First-principles data

Within rev-vdW-DF2, Sn2Ga2O5 in P-3m1 is found to have a density of 6.577 g/cc, a mean nearest-neighbour distance of 2.185 Å, a unit-cell parameter a of 3.132 Å, a lattice parameter c of 13.58 Å and a ⟨d⟩ from the Sn site to its 6 NNs of 2.489 Å.

Ta$_3$NbC$_4$ in Pmmm, No. 47 was studied in DFT-PBEsol, where its formation enthalpy equals -0.67 eV atom⁻¹.

Within DFT (r2SCAN), HfTiZr2S8 in C2/m is found to have a density of 4.074 g/cc, a mean nearest-neighbour distance of 2.494 Å, a unit-cell parameter a of 12.37 Å, a b of 7.376 Å, a lattice parameter c of 7.159 Å and a cell angle beta (conventional cell) of 123.9 °.

InGaSSe in R3m, No. 160 ((0001) in-plane biaxial strain of +1.6%, no out-of-plane cell relaxation) was studied in PBE+D3, where its strain energy equals 4.249 meV/atom and its average in-plane stress (tensile positive) equals 1.585 GPa.

W$_3$MoO$_{12}$ in I4mm, No. 107 was studied in DFT (r2SCAN) (remark: doubtful), where its hole conductivity effective mass (directional harmonic mean) equals 1.619 m_0.

Within DFT-PBEsol, Li$_2$ZnTiH$_8$ in P-1, No. 2 (+1.5% [001] uniaxial strain) is found to have a volume per atom of 8.3 Å³/atom.

Within PBE+U, NaEu$_4$B$_3$N$_6$ in Im-3m, No. 229 is found to have a magnetic moment of 2.00 μB per atom.

Within SevenNet-0 (machine-learned potential), NaMnH$_3$ in Pm-3m, No. 221 (-0.75% biaxial strain parallel to (111)) (remark: not the ground state) is found to have a volume per atom of 9.0 Å³/atom.

Within DFT (LDA), Mo$_3$Ru$_3$P$_2$ in Pm, No. 6 (pressurized to 4 GPa) is found to have a density of states within about 0.2 eV of the Fermi energy of 0.773 states/eV per atom.

Within revTPSS, Na$_6$CTe in P-6m2, No. 187 (remark: doubtful: it includes the strain energy of another functional's geometry) is found to have a formation enthalpy of 0.14 eV atom⁻¹.

HfNbGe$_2$Si$_2$ in C2, No. 5 (under uniaxial strain of +1% in the [010] direction, other dimensions fixed) was studied in DFT-PBE, where its calculated energy band gap equals 0.00 eV.

Within DFT-PBEsol, CuIn2GeO6 in P-6m2 (-1.2% biaxial strain in the (0001) plane) is found to have a volume per atom of 11.6 Å³/atom.